crystal & space group & system & functional & remark & surface energy [J/m^2] & experiment \\
\hline
monoclinic Sr4Ca3Au2 & C2/m, #12 & (010) facet, 4.1-Å-thick slab & HISS & doubtful: it includes the strain energy of another functional's geometry & 0.40 & - \\
orthorhombic BaCaZnAs2 & Cmc21, #36 & (110) facet, 8.4-Å-thick slab & r2SCAN meta-GGA & doubtful: it includes the strain energy of another functional's geometry & 0.87 & - \\
orthorhombic PtSbSe & Pmn21, #31 & (010) facet, 20.7-Å-thick slab & r2SCAN meta-GGA & - & 1.28 & - \\
orthorhombic FePd3Cu & Cmcm, #63 & (110) facet, 7.6-Å-thick slab & vdW-DF-C09 & doubtful: it includes the strain energy of another functional's geometry & 2.38 & - \\
orthorhombic YbCoO3 & Pnma, #62 & (100) facet, 10.8-Å-thick slab & HSE06 hybrid DFT & doubtful: it includes the strain energy of another functional's geometry & 1.84 & - \\
tetragonal V5GaAl2 & I4/mmm, #139 & (100) facet, 7.3-Å-thick slab & DFT (PBEsol) & - & 2.14 & - \\
anatase-type ZrO2 & I41/amd, #141 & (110) facet, 4.2-Å-thick slab & DFT-LDA & doubtful: it includes the strain energy of another functional's geometry & 1.97 & ZrO2 (monoclinic, P21/c): mean surface energy = 1.9 J/m² (surface enthalpy, derived from experimental data) \\
monoclinic YSc5S6 & C2/m, #12 & (010) facet, 5.5-Å-thick slab & BEEF-vdW & doubtful: it includes the strain energy of another functional's geometry & 1.00 & - \\
SnTe2 & Pa-3 & (110) surface, 5.3 Å film & DFT-LDA & doubtful: it includes the strain energy of another functional's geometry & 0.36 & - \\
orthorhombic Al2GaP2As & Imm2, #44 & (010) facet, 5.9-Å-thick slab & DFT (PBEsol) & - & 0.95 & - \\
Mg2Pd & I4/mcm & (101) surface, 6.3 Å film & MS-PBEl & doubtful: it includes the strain energy of another functional's geometry & 1.09 & - \\
monoclinic NbAs2 & C2/m, #12 & (110) facet, 9.3-Å-thick slab & MS2 & doubtful: it includes the strain energy of another functional's geometry & 1.55 & - \\
Nb4Ru & C2/m & (001) surface, 8.5 Å film & r2SCAN+SOC & doubtful: it includes the strain energy of another functional's geometry & 2.59 & - \\
monoclinic NiAu2Sn4 & C2/m, #12 & (001) facet, 11.5-Å-thick slab & PET-OMat-S (machine-learned potential) & - & 0.69 & - \\
tetragonal VCo3Ga2 & P4/mmm, #123 & (110) facet, 11.4-Å-thick slab & r2SCAN meta-GGA & - & 2.02 & - \\
tetragonal AuAg2In & I-4m2, #119 & (100) facet, 8.3-Å-thick slab & PET-OMat-S (machine-learned potential) & - & 0.72 & - \\